Relaxed structures from a DFT study of O on C's site at the C core of the basal 90° Shockley partial in SiC (P63mc)

They can include metastable forms and reference structures, such as a clean host or a free molecule. Learned potentials proposed many of the starting structures, and made any amorphous part.

The defect in the dipole's cell (C447OSi448, charge +2, net moment 2 μB), relaxed in r2SCAN with forces of up to 0.11 eV/Å left:
896
Lattice="19.5304 -20.1947 -1.4829 17.7455 20.1947 1.5496 0 0 12.3107" pbc="T T T"
C 7.015 -2.957 -0.071
Si 5.318 -2.249 -0.073
C 19.09 -17.971 -0.023
Si 20.892 -17.344 -0.019
C 20.976 -15.451 0
C 15.684 -15.422 -0.009
Si 17.462 -14.798 -0.002
Si 22.771 -14.826 0.008
C 17.497 -12.908 0.016
C 22.811 -12.921 0.028
Si 15.737 -12.271 0.016
Si 21.04 -12.287 0.025
Si 26.386 -12.321 0.048
C 10.429 -10.405 0.022
C 15.737 -10.396 0.031
C 21.053 -10.392 0.04
Si 13.966 -9.774 0.031
Si 19.274 -9.761 0.04
Si 24.619 -9.754 0.049
C 8.652 -7.934 0.006
C 13.947 -7.9 0.047
Si 10.421 -7.332 0.028
C 10.413 -5.476 0.046
C 31.809 -5.321 0.029
Si 6.94 -4.827 -0.026
Si 28.18 -4.598 0.035
C 33.724 -2.813 0
C 28.17 -2.616 0
Si 31.958 -2.162 -0.016
C 26.399 -10.402 0.052
C 19.255 -7.865 0.056
C 24.617 -7.835 0.062
C 29.973 -7.834 0.05
Si 15.703 -7.259 0.055
Si 21.026 -7.234 0.062
Si 26.4 -7.191 0.064
C 15.656 -5.38 0.076
C 20.977 -5.34 0.08
C 26.386 -5.264 0.077
Si 12.148 -4.808 0.074
Si 17.401 -4.73 0.08
Si 22.743 -4.699 0.088
C 12.092 -2.931 0.116
C 17.29 -2.838 0.101
C 22.636 -2.8 0.116
Si 15.489 -2.222 0.103
Si 20.804 -2.191 0.108
Si 26.242 -2.1 0.125
C 15.25 -0.341 0.126
C 20.599 -0.305 0.125
Si 13.373 0.243 0.129
Si 18.778 0.322 0.112
Si 10.336 -2.372 0.159
Si 24.052 0.384 0.179
C 25.886 -0.222 0.295
C 9.795 -0.567 0.484
C 8.249 -0.556 1.163
C 29.575 -0.201 1.308
C 2.888 -0.317 1.447
Si 4.699 0.299 1.423
Si 31.407 0.401 1.439
Si 18.24 -17.33 1.518
C 23.646 -15.467 1.547
C 18.321 -15.441 1.535
Si 14.833 -14.769 1.532
Si 20.107 -14.81 1.541
Si 7.768 -7.335 1.54
C 7.781 -5.481 1.526
C 4.426 -2.874 1.472
C 30.989 -2.761 1.534
Si 7.875 -2.385 1.469
Si 2.7 -2.213 1.471
Si 34.66 -2.191 1.534
Si 29.199 -2.078 1.504
C 34.856 -0.294 1.501
Si 36.671 0.334 1.515
C 4.907 2.19 1.462
C 31.577 2.279 1.506
Si 6.745 2.785 1.476
Si 33.36 2.89 1.519
Si 28.168 3.034 1.529
C 6.804 4.686 1.511
C 28.179 4.874 1.542
Si 29.949 5.463 1.542
C 12.205 9.768 1.547
Si 10.429 10.425 1.541
Si 15.775 10.4 1.548
C 15.799 12.306 1.53
C 21.104 12.291 1.537
Si 17.584 12.93 1.53
Si 22.876 12.901 1.54
Si 12.241 12.963 1.528
C 17.642 14.825 1.512
C 22.913 14.777 1.52
Si 14.097 15.478 1.507
Si 19.434 15.453 1.509
C 19.546 17.352 1.484
Si 17.802 17.993 1.481
C 14.855 -12.891 1.551
C 20.148 -12.913 1.56
C 25.483 -12.944 1.583
Si 13.092 -12.262 1.551
Si 18.383 -12.281 1.559
Si 23.709 -12.296 1.572
C 13.087 -10.4 1.565
C 18.39 -10.395 1.574
C 23.725 -10.391 1.585
Si 11.314 -9.793 1.561
Si 16.616 -9.764 1.574
Si 21.943 -9.757 1.583
Si 27.291 -9.757 1.594
C 11.303 -7.931 1.568
C 16.594 -7.877 1.59
C 21.932 -7.852 1.598
C 27.297 -7.826 1.6
Si 13.059 -7.292 1.585
Si 18.357 -7.244 1.597
Si 23.709 -7.217 1.603
Si 29.08 -7.187 1.588
C 13.026 -5.423 1.608
C 18.305 -5.357 1.615
C 23.672 -5.313 1.621
C 29.092 -5.246 1.576
Si 9.545 -4.903 1.596
Si 14.761 -4.752 1.616
Si 20.061 -4.717 1.622
Si 25.45 -4.658 1.626
Si 30.922 -4.672 1.565
C 14.661 -2.862 1.643
C 19.949 -2.822 1.643
Si 18.136 -2.203 1.639
C 17.933 -0.318 1.65
Si 16.104 0.303 1.65
C 10.495 2.087 1.633
C 15.935 2.195 1.627
C 21.258 2.231 1.635
C 26.437 2.391 1.635
Si 12.294 2.757 1.623
Si 17.697 2.834 1.623
Si 22.987 2.888 1.637
C 12.231 4.661 1.592
C 17.614 4.723 1.601
C 22.925 4.767 1.605
Si 8.617 5.278 1.56
Si 14.015 5.32 1.592
Si 19.376 5.367 1.599
Si 24.663 5.443 1.593
C 8.633 7.211 1.552
C 13.99 7.229 1.573
C 19.34 7.259 1.579
C 24.646 7.309 1.576
C 29.953 7.326 1.56
Si 12.201 7.85 1.563
Si 17.555 7.876 1.573
Si 22.869 7.906 1.576
Si 28.181 7.935 1.562
C 17.55 9.769 1.555
C 22.86 9.776 1.561
Si 21.09 10.404 1.556
Si 26.399 10.397 1.565
C 9.553 -3.076 1.654
C 25.365 -2.749 1.661
Si 12.873 -2.262 1.661
Si 23.5 -2.167 1.659
C 12.56 -0.386 1.73
C 23.25 -0.281 1.707
Si 21.43 0.344 1.666
Si 10.692 0.195 1.861
Si 26.605 0.556 1.862
Si 7.474 0.21 2.789
Si 28.851 0.563 2.825
C 5.598 -0.355 2.913
C 7.004 -2.977 3.016
Si 5.325 -2.249 2.998
C 32.207 -0.267 2.99
Si 2.049 0.323 2.99
Si 34.026 0.354 3.035
C 7.67 2.109 2.99
C 2.222 2.214 3.003
C 29.006 2.397 3.047
Si 4.038 2.832 3.004
Si 5.921 5.337 3.048
C 14.972 14.838 3.049
Si 16.776 15.462 3.047
C 16.885 17.363 3.026
C 19.088 -17.97 3.056
Si 20.89 -17.342 3.06
C 15.684 -15.422 3.068
C 20.974 -15.45 3.078
Si 17.461 -14.797 3.076
Si 22.769 -14.824 3.086
C 17.497 -12.907 3.094
C 22.81 -12.92 3.106
Si 15.737 -12.272 3.093
Si 21.04 -12.286 3.103
Si 26.387 -12.319 3.126
C 10.43 -10.406 3.099
C 15.737 -10.396 3.109
C 21.052 -10.392 3.118
C 26.399 -10.401 3.13
Si 13.966 -9.774 3.107
Si 19.274 -9.761 3.117
Si 24.619 -9.754 3.127
C 8.65 -7.941 3.085
C 13.946 -7.899 3.121
C 19.256 -7.865 3.132
C 24.617 -7.835 3.14
C 29.973 -7.833 3.128
Si 10.423 -7.347 3.11
Si 15.702 -7.259 3.13
Si 21.027 -7.234 3.139
Si 26.4 -7.19 3.142
C 10.417 -5.502 3.131
C 15.655 -5.377 3.15
C 31.809 -5.321 3.107
Si 6.934 -4.846 3.055
Si 12.146 -4.817 3.15
Si 28.18 -4.598 3.112
C 33.724 -2.813 3.078
C 28.17 -2.616 3.078
Si 31.958 -2.162 3.062
C 34.193 2.239 3.057
Si 9.536 2.69 3.133
Si 30.769 2.957 3.051
C 9.522 4.622 3.115
C 14.936 4.704 3.137
C 20.279 4.74 3.143
C 25.549 4.838 3.133
C 30.809 4.821 3.076
Si 11.317 5.287 3.123
Si 16.708 5.35 3.135
Si 22.029 5.391 3.139
Si 27.302 5.48 3.092
C 11.309 7.211 3.105
C 16.672 7.249 3.116
C 21.999 7.274 3.119
C 27.296 7.335 3.099
Si 9.529 7.854 3.092
Si 14.883 7.866 3.108
Si 20.219 7.888 3.115
Si 25.521 7.926 3.111
C 9.536 9.78 3.081
C 14.882 9.767 3.09
C 20.209 9.771 3.097
C 25.513 9.784 3.105
Si 13.104 10.406 3.084
Si 18.437 10.403 3.091
Si 23.739 10.397 3.099
C 13.125 12.323 3.069
C 18.457 12.3 3.072
C 23.742 12.269 3.083
Si 14.919 12.938 3.067
Si 20.234 12.921 3.072
C 20.287 14.81 3.053
Si 22.069 15.426 3.053
C 20.978 -5.34 3.157
C 26.386 -5.264 3.154
Si 17.402 -4.729 3.156
Si 22.744 -4.699 3.165
C 12.089 -2.935 3.192
C 17.292 -2.837 3.176
C 22.637 -2.8 3.192
Si 10.324 -2.402 3.219
Si 15.493 -2.221 3.179
Si 20.806 -2.191 3.183
Si 26.242 -2.099 3.203
C 15.266 -0.337 3.201
C 20.601 -0.304 3.199
Si 13.431 0.274 3.231
Si 18.783 0.324 3.184
C 13.245 2.165 3.173
C 18.612 2.215 3.166
C 23.874 2.266 3.183
Si 15.02 2.813 3.162
Si 20.358 2.856 3.167
Si 25.57 2.984 3.171
Si 24.052 0.384 3.258
C 25.886 -0.222 3.374
C 9.897 -0.572 3.52
C 8.31 -0.551 4.213
C 29.578 -0.201 4.386
C 4.434 -2.87 4.549
Si 7.894 -2.382 4.533
Si 2.708 -2.212 4.548
C 2.92 -0.316 4.515
Si 4.754 0.296 4.478
Si 31.407 0.4 4.517
C 4.927 2.186 4.531
Si 6.771 2.768 4.536
C 17.981 19.891 4.542
Si 18.239 -17.329 4.595
C 23.648 -15.47 4.62
C 18.321 -15.44 4.612
Si 14.833 -14.769 4.61
Si 20.106 -14.809 4.619
C 14.855 -12.892 4.629
C 20.148 -12.913 4.638
Si 13.092 -12.264 4.629
Si 18.383 -12.281 4.636
Si 23.71 -12.297 4.649
C 13.089 -10.402 4.643
Si 11.315 -9.797 4.641
C 11.306 -7.938 4.65
Si 7.769 -7.34 4.619
C 7.783 -5.485 4.606
Si 30.922 -4.672 4.643
C 30.989 -2.762 4.612
Si 34.66 -2.191 4.612
Si 29.199 -2.078 4.582
C 34.855 -0.294 4.58
Si 36.669 0.335 4.596
C 31.577 2.279 4.583
Si 33.359 2.89 4.597
Si 28.168 3.034 4.607
C 6.813 4.676 4.582
C 28.179 4.874 4.62
Si 8.623 5.279 4.638
Si 29.949 5.462 4.619
C 8.634 7.212 4.631
C 29.953 7.325 4.637
Si 12.203 7.855 4.642
Si 28.181 7.935 4.639
C 12.206 9.771 4.626
C 17.551 9.77 4.633
C 22.859 9.773 4.64
Si 10.43 10.427 4.619
Si 15.776 10.402 4.627
Si 21.089 10.402 4.634
Si 26.398 10.393 4.643
C 15.799 12.307 4.609
C 21.1 12.287 4.616
Si 17.584 12.929 4.608
Si 22.872 12.894 4.618
Si 12.241 12.964 4.606
C 17.641 14.824 4.59
C 22.908 14.768 4.599
Si 14.097 15.478 4.585
Si 19.433 15.452 4.589
C 19.545 17.35 4.566
Si 17.801 17.993 4.562
C 25.484 -12.946 4.657
C 18.39 -10.394 4.652
C 23.725 -10.391 4.662
Si 16.616 -9.764 4.651
Si 21.943 -9.757 4.661
Si 27.292 -9.756 4.672
C 16.595 -7.877 4.666
C 21.932 -7.852 4.676
C 27.297 -7.825 4.677
Si 13.061 -7.297 4.662
Si 18.358 -7.245 4.673
Si 23.709 -7.217 4.681
Si 29.08 -7.186 4.666
C 13.03 -5.426 4.682
C 18.307 -5.357 4.691
C 23.672 -5.313 4.699
C 29.092 -5.246 4.653
Si 9.548 -4.914 4.671
Si 14.764 -4.755 4.691
Si 20.063 -4.717 4.699
Si 25.449 -4.658 4.703
C 9.562 -3.086 4.729
C 14.67 -2.863 4.717
C 19.953 -2.822 4.719
C 25.365 -2.749 4.739
Si 12.886 -2.263 4.73
Si 18.143 -2.204 4.713
Si 23.499 -2.167 4.736
C 17.948 -0.318 4.722
Si 16.132 0.307 4.723
Si 21.429 0.343 4.743
C 10.515 2.083 4.714
C 15.948 2.199 4.705
C 21.257 2.231 4.712
C 26.437 2.391 4.713
Si 12.311 2.766 4.705
Si 17.706 2.838 4.701
Si 22.986 2.888 4.715
C 12.238 4.667 4.67
C 17.618 4.726 4.679
C 22.925 4.767 4.683
Si 14.021 5.326 4.67
Si 19.379 5.368 4.678
Si 24.663 5.443 4.671
C 13.992 7.234 4.651
C 19.342 7.26 4.657
C 24.646 7.308 4.654
Si 17.558 7.879 4.652
Si 22.869 7.904 4.655
C 12.602 -0.379 4.804
C 23.249 -0.281 4.784
Si 10.728 0.188 4.936
Si 26.606 0.555 4.942
Si 7.511 0.213 5.876
Si 28.849 0.563 5.902
C 5.629 -0.354 5.989
C 19.09 -17.97 6.132
Si 20.893 -17.343 6.134
C 15.684 -15.422 6.146
Si 6.942 -4.835 6.133
C 7.025 -2.959 6.094
Si 5.339 -2.244 6.074
Si 31.958 -2.162 6.139
C 32.207 -0.267 6.067
Si 2.066 0.323 6.059
Si 34.025 0.354 6.113
C 7.684 2.108 6.065
C 2.228 2.214 6.076
C 34.193 2.24 6.135
C 29.006 2.397 6.125
Si 4.046 2.829 6.073
Si 30.769 2.957 6.129
Si 5.923 5.333 6.12
C 13.125 12.323 6.148
Si 14.92 12.938 6.145
C 14.972 14.838 6.127
C 20.289 14.811 6.132
Si 22.071 15.428 6.131
Si 16.776 15.462 6.126
C 16.884 17.363 6.105
C 20.976 -15.45 6.154
Si 17.461 -14.797 6.153
Si 22.771 -14.826 6.161
C 17.497 -12.907 6.172
C 22.811 -12.922 6.183
Si 15.737 -12.272 6.171
Si 21.04 -12.287 6.18
Si 26.386 -12.319 6.202
C 10.43 -10.406 6.178
C 15.738 -10.396 6.186
C 21.053 -10.392 6.195
C 26.398 -10.401 6.207
Si 13.967 -9.776 6.185
Si 19.274 -9.761 6.195
Si 24.619 -9.754 6.205
C 8.651 -7.938 6.165
C 13.948 -7.902 6.198
C 19.255 -7.865 6.21
C 24.617 -7.835 6.217
C 29.973 -7.834 6.206
Si 10.425 -7.349 6.19
Si 15.705 -7.261 6.207
Si 21.026 -7.234 6.217
Si 26.4 -7.19 6.219
C 10.422 -5.5 6.209
C 15.66 -5.38 6.224
C 20.977 -5.341 6.235
C 26.386 -5.264 6.232
C 31.809 -5.321 6.184
Si 12.155 -4.823 6.223
Si 17.406 -4.731 6.232
Si 22.744 -4.699 6.243
Si 28.18 -4.598 6.19
C 33.723 -2.813 6.156
C 28.17 -2.616 6.156
C 18.613 2.214 6.247
Si 9.548 2.678 6.21
Si 15.031 2.817 6.242
Si 20.359 2.856 6.247
Si 25.569 2.984 6.249
C 9.529 4.614 6.194
C 14.94 4.707 6.215
C 20.279 4.74 6.222
C 25.549 4.838 6.211
C 30.809 4.821 6.154
Si 11.32 5.287 6.201
Si 16.711 5.352 6.214
Si 22.029 5.39 6.218
Si 27.301 5.48 6.169
C 11.309 7.211 6.183
C 16.673 7.25 6.194
C 21.999 7.273 6.198
C 27.297 7.335 6.177
Si 9.53 7.857 6.169
Si 14.884 7.866 6.187
Si 20.219 7.888 6.194
Si 25.521 7.925 6.189
C 9.537 9.782 6.159
C 14.882 9.767 6.169
C 20.209 9.771 6.177
C 25.513 9.783 6.184
Si 13.104 10.407 6.163
Si 18.438 10.404 6.17
Si 23.738 10.396 6.178
C 18.458 12.3 6.151
C 23.742 12.267 6.161
Si 20.235 12.921 6.151
C 12.105 -2.941 6.26
C 17.303 -2.839 6.25
C 22.636 -2.8 6.27
Si 10.344 -2.411 6.277
Si 15.512 -2.224 6.251
Si 20.806 -2.191 6.262
Si 26.241 -2.098 6.281
C 15.307 -0.339 6.267
C 20.601 -0.305 6.278
Si 13.5 0.277 6.289
Si 18.783 0.323 6.265
Si 24.051 0.383 6.336
C 13.261 2.166 6.251
C 23.873 2.266 6.26
C 25.881 -0.223 6.451
C 9.939 -0.58 6.583
C 8.357 -0.531 7.32
C 29.579 -0.201 7.463
C 4.443 -2.864 7.625
Si 7.912 -2.358 7.616
Si 2.714 -2.21 7.623
C 2.927 -0.315 7.59
Si 4.766 0.298 7.553
Si 31.407 0.4 7.594
C 4.927 2.187 7.603
Si 6.766 2.77 7.607
C 19.549 17.352 7.642
Si 17.805 17.994 7.639
C 17.991 19.891 7.615
Si 18.24 -17.329 7.672
C 23.649 -15.471 7.697
C 18.322 -15.441 7.69
Si 14.833 -14.769 7.688
Si 20.107 -14.811 7.696
C 14.855 -12.891 7.707
C 20.148 -12.913 7.715
C 25.484 -12.947 7.734
Si 13.092 -12.263 7.707
Si 18.383 -12.281 7.714
Si 23.71 -12.298 7.726
C 13.089 -10.401 7.721
C 18.39 -10.395 7.73
C 23.725 -10.392 7.74
Si 11.315 -9.795 7.72
Si 16.617 -9.764 7.729
Si 21.943 -9.758 7.738
Si 27.291 -9.758 7.749
C 11.307 -7.935 7.73
C 16.594 -7.877 7.744
Si 7.771 -7.329 7.698
Si 13.065 -7.3 7.738
Si 29.08 -7.187 7.744
C 7.788 -5.468 7.687
C 29.092 -5.246 7.731
Si 9.556 -4.907 7.748
Si 30.922 -4.672 7.72
C 30.989 -2.762 7.69
Si 34.66 -2.191 7.689
Si 29.199 -2.077 7.659
C 34.857 -0.293 7.655
Si 36.672 0.336 7.669
C 31.577 2.279 7.661
Si 33.359 2.89 7.675
Si 28.167 3.034 7.684
C 6.812 4.678 7.654
C 12.238 4.66 7.747
C 28.179 4.874 7.698
Si 8.62 5.284 7.708
Si 14.021 5.322 7.749
Si 24.663 5.443 7.749
Si 29.949 5.462 7.697
C 8.632 7.215 7.706
C 13.991 7.23 7.728
C 19.341 7.259 7.736
C 24.646 7.309 7.732
C 29.953 7.326 7.715
Si 12.203 7.852 7.721
Si 17.557 7.878 7.731
Si 22.869 7.904 7.734
Si 28.181 7.935 7.718
C 12.206 9.769 7.704
C 17.551 9.769 7.713
C 22.859 9.775 7.72
Si 10.43 10.426 7.697
Si 15.775 10.401 7.706
Si 21.09 10.404 7.713
Si 26.399 10.394 7.722
C 15.799 12.306 7.688
C 21.103 12.29 7.694
Si 17.585 12.93 7.687
Si 22.875 12.899 7.695
Si 12.241 12.964 7.684
C 17.643 14.825 7.668
C 22.915 14.776 7.677
Si 14.096 15.478 7.663
Si 19.435 15.454 7.666
C 21.931 -7.853 7.753
C 27.297 -7.826 7.755
Si 18.358 -7.245 7.751
Si 23.709 -7.217 7.759
C 13.039 -5.432 7.755
C 18.307 -5.358 7.77
C 23.671 -5.313 7.777
Si 14.774 -4.761 7.767
Si 20.063 -4.718 7.777
Si 25.449 -4.658 7.781
C 9.581 -3.07 7.799
C 14.693 -2.872 7.788
C 19.952 -2.823 7.798
C 25.364 -2.749 7.817
Si 12.924 -2.279 7.791
Si 18.142 -2.206 7.795
Si 23.498 -2.167 7.815
C 12.697 -0.392 7.829
C 17.946 -0.32 7.806
Si 16.127 0.302 7.814
Si 21.428 0.343 7.823
C 10.532 2.044 7.804
C 15.943 2.195 7.789
C 21.257 2.231 7.791
C 26.437 2.391 7.79
Si 12.324 2.761 7.789
Si 17.703 2.835 7.783
Si 22.986 2.888 7.793
C 17.616 4.723 7.759
C 22.925 4.766 7.761
Si 19.378 5.367 7.757
C 23.247 -0.281 7.863
Si 10.916 0.168 7.889
Si 26.606 0.555 8.018
Si 7.517 0.232 9.02
Si 28.848 0.563 8.977
C 5.626 -0.347 9.073
C 32.207 -0.268 9.145
Si 2.06 0.324 9.13
C 7.665 2.128 9.137
Si 4.045 2.828 9.148
C 19.09 -17.97 9.209
Si 20.893 -17.344 9.211
C 20.976 -15.451 9.232
C 15.684 -15.422 9.224
Si 17.462 -14.798 9.231
Si 22.771 -14.827 9.239
C 17.497 -12.908 9.249
Si 15.737 -12.272 9.249
C 8.654 -7.933 9.241
Si 6.953 -4.806 9.216
C 7.041 -2.917 9.182
C 33.724 -2.813 9.233
C 28.169 -2.616 9.234
Si 5.341 -2.235 9.154
Si 31.958 -2.162 9.217
Si 34.026 0.354 9.189
C 2.227 2.214 9.151
C 34.194 2.24 9.212
C 29.006 2.397 9.202
Si 30.769 2.957 9.206
C 30.809 4.821 9.231
Si 5.924 5.332 9.195
Si 27.301 5.48 9.247
Si 9.529 7.853 9.246
C 9.536 9.779 9.236
C 14.88 9.763 9.248
Si 13.104 10.405 9.241
Si 18.438 10.404 9.248
C 13.125 12.322 9.225
C 18.46 12.301 9.229
C 23.745 12.274 9.239
Si 14.919 12.938 9.223
Si 20.238 12.924 9.229
C 14.972 14.838 9.205
C 20.293 14.813 9.21
Si 22.076 15.434 9.208
Si 16.776 15.462 9.203
C 16.885 17.363 9.18
C 22.811 -12.922 9.26
Si 21.04 -12.287 9.258
Si 26.386 -12.321 9.28
C 10.43 -10.405 9.256
C 15.738 -10.396 9.264
C 21.053 -10.392 9.273
C 26.399 -10.402 9.285
Si 13.966 -9.775 9.264
Si 19.274 -9.761 9.273
Si 24.619 -9.755 9.282
C 13.947 -7.9 9.279
C 19.255 -7.865 9.289
C 24.617 -7.835 9.295
C 29.973 -7.835 9.283
Si 10.426 -7.339 9.27
Si 15.705 -7.261 9.286
Si 21.026 -7.234 9.295
Si 26.4 -7.191 9.297
C 10.427 -5.485 9.288
C 15.659 -5.382 9.306
C 20.977 -5.341 9.313
C 26.386 -5.264 9.31
C 31.809 -5.321 9.262
Si 12.172 -4.831 9.298
Si 17.404 -4.732 9.313
Si 22.743 -4.699 9.321
Si 28.179 -4.598 9.268
C 12.145 -2.961 9.323
C 17.298 -2.84 9.332
C 22.636 -2.801 9.349
Si 10.419 -2.44 9.307
Si 15.502 -2.228 9.342
Si 20.804 -2.192 9.341
O 10.397 -0.676 9.313
Si 18.78 0.322 9.347
C 13.241 2.14 9.336
C 18.612 2.213 9.326
C 23.874 2.265 9.338
Si 9.513 2.694 9.268
Si 15.014 2.801 9.326
Si 20.358 2.855 9.325
Si 25.57 2.984 9.326
C 9.519 4.621 9.256
C 14.93 4.694 9.294
C 20.279 4.739 9.3
C 25.549 4.838 9.289
Si 11.313 5.278 9.278
Si 16.704 5.346 9.293
Si 22.029 5.39 9.296
C 11.308 7.205 9.26
C 16.669 7.245 9.272
C 21.998 7.274 9.276
C 27.296 7.335 9.255
Si 14.879 7.86 9.267
Si 20.219 7.889 9.272
Si 25.521 7.927 9.268
C 20.21 9.772 9.255
C 25.514 9.785 9.262
Si 23.74 10.4 9.256
Si 26.241 -2.099 9.359
C 15.285 -0.346 9.357
C 20.599 -0.305 9.359
Si 13.441 0.241 9.418
Si 24.051 0.383 9.413
C 25.881 -0.223 9.528
C 29.577 -0.201 10.54
C 8.186 -0.403 10.607
Si 4.731 0.297 10.632
Si 18.24 -17.33 10.75
C 4.435 -2.864 10.699
Si 7.905 -2.282 10.72
Si 2.707 -2.211 10.698
Si 29.199 -2.078 10.737
C 2.906 -0.316 10.662
C 34.856 -0.294 10.733
Si 36.672 0.335 10.745
Si 31.407 0.401 10.671
C 4.919 2.186 10.684
C 31.578 2.279 10.739
Si 6.757 2.774 10.696
C 6.808 4.679 10.736
C 17.643 14.825 10.745
Si 14.096 15.478 10.74
Si 19.435 15.454 10.742
C 19.548 17.352 10.716
Si 17.804 17.994 10.714
C 17.988 19.891 10.689
C 23.647 -15.47 10.776
C 18.322 -15.441 10.767
Si 14.833 -14.769 10.765
Si 20.107 -14.811 10.774
C 14.855 -12.891 10.784
C 20.149 -12.914 10.793
C 25.484 -12.946 10.813
Si 13.092 -12.262 10.785
Si 18.383 -12.281 10.792
Si 23.71 -12.297 10.804
C 13.088 -10.4 10.799
C 18.39 -10.395 10.808
C 23.725 -10.392 10.817
Si 11.315 -9.794 10.797
Si 16.617 -9.764 10.807
Si 21.943 -9.757 10.816
Si 27.291 -9.758 10.827
C 11.306 -7.933 10.807
C 16.594 -7.877 10.824
C 21.931 -7.853 10.831
C 27.297 -7.827 10.832
Si 7.778 -7.319 10.774
Si 13.062 -7.295 10.821
Si 18.357 -7.245 10.83
Si 23.709 -7.217 10.837
Si 29.08 -7.187 10.821
C 7.801 -5.453 10.76
C 13.032 -5.426 10.844
C 18.305 -5.358 10.849
C 29.092 -5.246 10.808
Si 9.56 -4.856 10.817
Si 30.922 -4.673 10.798
C 9.599 -2.974 10.846
C 30.989 -2.762 10.767
Si 34.66 -2.191 10.766
C 10.385 2.009 10.827
Si 33.36 2.89 10.752
Si 28.168 3.034 10.761
C 12.206 4.618 10.823
C 17.614 4.721 10.835
C 22.925 4.766 10.839
C 28.179 4.874 10.776
Si 8.618 5.277 10.787
Si 14 5.299 10.826
Si 19.376 5.366 10.834
Si 24.663 5.443 10.826
Si 29.949 5.463 10.775
C 8.632 7.21 10.784
C 13.982 7.217 10.806
C 19.34 7.258 10.813
C 24.646 7.309 10.81
C 29.953 7.326 10.793
Si 12.199 7.848 10.798
Si 17.555 7.876 10.808
Si 22.869 7.906 10.811
Si 28.181 7.935 10.796
C 12.205 9.767 10.781
C 17.55 9.768 10.789
C 22.861 9.778 10.797
Si 10.429 10.425 10.775
Si 15.775 10.4 10.783
Si 21.092 10.406 10.79
Si 26.4 10.398 10.8
C 15.799 12.306 10.764
C 21.108 12.295 10.771
Si 17.585 12.93 10.763
Si 22.881 12.907 10.773
Si 12.241 12.963 10.761
C 22.924 14.789 10.755
C 23.672 -5.313 10.855
Si 14.768 -4.757 10.85
Si 20.062 -4.717 10.856
Si 25.449 -4.658 10.859
C 14.673 -2.877 10.875
C 19.95 -2.822 10.877
C 25.364 -2.749 10.894
Si 12.889 -2.255 10.892
Si 18.137 -2.206 10.875
Si 23.499 -2.167 10.892
C 12.572 -0.432 10.931
C 17.937 -0.32 10.887
C 23.248 -0.281 10.941
Si 16.11 0.298 10.896
Si 21.428 0.343 10.901
C 15.939 2.191 10.866
C 21.258 2.231 10.869
C 26.437 2.391 10.867
Si 12.251 2.683 10.855
Si 17.699 2.832 10.86
Si 22.987 2.888 10.87
Si 10.065 0.113 10.99
Si 26.605 0.555 11.093
Si 7.315 0.235 12.11
Si 28.851 0.563 12.056
C 5.514 -0.352 12.184
C 32.206 -0.268 12.222
Si 2.055 0.322 12.213
C 2.225 2.212 12.231
Si 4.041 2.829 12.232
Si 34.026 0.354 12.267
C 7.618 2.12 12.253
C 34.194 2.239 12.29
C 29.006 2.397 12.28
Si 30.769 2.957 12.284
C 9.512 4.607 12.343
C 30.809 4.821 12.309
Si 5.922 5.334 12.277
Si 27.302 5.48 12.325
C 11.306 7.202 12.336
C 16.668 7.244 12.348
C 27.296 7.335 12.333
Si 9.528 7.852 12.324
Si 14.879 7.859 12.341
Si 20.218 7.888 12.348
Si 25.521 7.927 12.344
C 9.536 9.778 12.314
C 14.88 9.763 12.323
C 20.21 9.772 12.33
C 25.514 9.786 12.338
Si 13.104 10.405 12.317
Si 18.438 10.404 12.324
Si 23.742 10.404 12.332
C 13.125 12.322 12.302
C 18.459 12.301 12.305
C 23.75 12.28 12.316
Si 14.919 12.938 12.3
Si 20.237 12.924 12.306
C 14.972 14.838 12.282
C 20.291 14.813 12.286
Si 22.073 15.434 12.285
Si 16.776 15.462 12.28
C 16.885 17.363 12.257
C 13.219 2.142 12.403
C 18.612 2.213 12.402
C 23.875 2.266 12.415
Si 9.493 2.67 12.368
Si 15 2.797 12.394
Si 20.358 2.855 12.402
Si 25.57 2.984 12.404
C 14.926 4.692 12.37
C 20.279 4.739 12.377
C 25.55 4.838 12.366
Si 11.309 5.271 12.354
Si 16.701 5.344 12.368
Si 22.029 5.39 12.373
C 21.998 7.274 12.352
C 17.985 19.89 13.768
